Calculations on Ir_i in α-aluminium oxide (charge +2, spin 1/2, about Ci symmetry, nucleus: Al with 6 O at 1.81 to 1.99 Å, 3.75 Å from the atom with the most spin, mean of 2 alike) with r²SCAN on HSE06 geometries yield a ²⁷Al nuclear quadrupole coupling constant (NQCC) of -4.73 MHz and an integrated spin magnetization in the atom's Voronoi volume of 0.004 electrons.
With r²SCAN on an unrelaxed geometry taken from a crystal, we obtain for gaseous Pd(C11H11N2)(acac) (C11H11N2 has SMILES Cc1cc(C)c(-c2ccccn2)[n-]1) (from the P21/c crystal, 8 f.u. per primitive cell) a S = 1 state energy relative to S = 0 of 228 kJ/mol.
With r²SCAN with semicore states, we obtain for a Zn atom (bonded to 5 O at 1.99 to 2.25 Å) in amorphous Ga-Zn mixed oxide with a molar Ga-to-Zn ratio of 1:5 (pristine, quenched model 3) (remark: such values missed their lab check; a learned potential made the glass) a zinc-67 quadrupolar coupling C_Q of 25.5 MHz.
With PBE0-D3(BJ)/SMD//B3LYP-D4, we obtain for the splitting of Ge(OH)3-OSiH3 (model cluster for the oxide of SiGe) at its Ge–O bond with OH⁻ as the etchant in aqueous medium (plus 4 explicit H2O, etchant conc. 1 M, proceeding associatively) (remark: this method missed its lab check) a reactant-complex free energy at 25 °C, referenced to the free reactants of -12.0 kJ/mol, a first transition-state free energy referenced to the reactants at infinite separation (germanium–oxygen bond formation, 25 °C) of 17.7 kJ/mol, a relative free energy ΔG of the adduct IM1 at 25 °C (separated reactants taken as zero) of 12.5 kJ/mol, a ΔG of the second intermediate vs. separated reactants (adduct, 25 °C) of -20.5 kJ/mol, a G(TS3, Ge-O breaking) − ΣG(isolated reactants) at 25 °C of 3.3 kJ/mol and a Gibbs free energy of the product complex relative to the separated reactants at 25 °C of -26.9 kJ/mol.
Calculations on the band of the Hf-O stretch of OH bonded to Hf (mixed with the bend of OH bonded to Hf; the 2nd highest in wavenumber of 3 such; one mode per cell) at the reacting site after the step O-HfCl(OH)2* + H2O → O-Hf(OH)3* + HCl (earlier: HfCl4 binds at O-H and loses Cl as HCl, then H2O replaces the grafted group's Cl with OH, releasing HCl (twice)) on α-cristobalite SiO2(101) with 4.9 single silanols per nm² (1.6 nm² cell) with rev-vdW-DF2 (remark: the product may have lower forms) yield a bond length averaged over the stretching bonds of 1.999 Å.
With r2SCAN, we obtain for an O vacancy near the interface of amorphous Al2O3 on bixbyite In2O3(001) (0.0 Å into the amorphous Al2O3 from interface 2, at a site bonded to 2 Al + 2 In) (remark: one site in one model; one charge is only metastable; a nearby site is lower; a lower state of another sort isn't counted; includes a wider rearrangement of the stack; not converged with the cell's size; a lower structure may be missing; the same calculation in HSE06 missed its lab check) a (+2/+1) charge-transition level measured from the valence-band top of bixbyite In2O3 of 2.24 eV.
Calculations on Hf_Ga in zinc-blende gallium(III) antimonide (charge state +1, free-carrier scattering neglected) with r²SCAN + T-matrix and Boltzmann transport (remark: this method missed its lab check on dopants that give free carriers; the defect's scattering is probably a little low) yield a defect concentration nd that lowers κL by 10% at 300 K of 2.7e+18 cm^-3 and a defect concentration nd that lowers κL by 50% at 300 K of 5.4e+19 cm^-3.
With rev-vdW-DF2, we obtain for an adlayer of MoCp on Si-terminated Mo5Si3(110) (1.68 nm² cell) (remark: not checked against measurements; a forced packing, past saturation) an E_form per adsorbate (mean, 6.0 nm⁻², reference states Mo(s), CH4(g), H2(g)) of 6.54 eV.
Calculations on the F-43m InSb host with germanium incorporated at 6.25% of the antimony lattice positions (9.0×10²⁰ cm⁻³) (non-SOC calculation, ordered array of charge-neutral dopants, undoped r2SCAN+rVV10 cell parameters) with LAK on r²SCAN geometries (remark: the same calculation in HSE06 missed its lab check) yield a calculated doping-induced band gap change between the host-like band edges of -0.067 eV.
With rev-vdW-DF2, we obtain for solid Fe(C8H7F3NOS)2 (C8H7F3NOS has SMILES Cc1nc(C=C([O-])C(F)(F)F)sc1C) (crystalline molecular solid, C2/c symmetry, primitive-cell Z = 4) (remark: this method missed its lab check on differences between like compounds; this functional's sublimation energies depend on the pseudopotentials) a sublimation energy excluding zero-point and thermal contributions of 162.9 kJ/mol, a solid-to-gas enthalpy change at 298 K of 157.9 kJ/mol, a cohesive energy of the crystal relative to unrelaxed molecules of 168.2 kJ/mol and a molecular relaxation energy (gas-phase minimum minus isolated molecule at its crystal geometry) of -5.2 kJ/mol.
Calculations on H-covered NbN(100) at a coverage of 20.6 H atoms/nm², starting from the clean surface (cell area 0.78 nm²) with rev-vdW-DF2//r²SCAN+rVV10 (remark: a rebuilt layer, which a real surface needn't reach) yield a surface work function of 2.63 eV and a ΔΦ relative to the unmodified surface of -0.93 eV.
Calculations on Au on Ge's site in diamond-cubic Ge (Fd-3m) (at the measured lattice, charge 0, spin 1/2, about Cs symmetry, nucleus: Ge with 4 Ge at 2.45 to 2.49 Å, 4.55 Å from the atom with the most spin, mean of 2 alike) with HSE06 (remark: sensitive to the k-mesh; rough, as it's sensitive to the k-mesh; the isotropic part lacks core polarization) yield an isotropic ⁷³Ge hyperfine constant of -4.62 MHz and a ⁷³Ge anisotropic hf coupling A_aniso (A∥ = A_iso + 2A_aniso) of -1.01 MHz.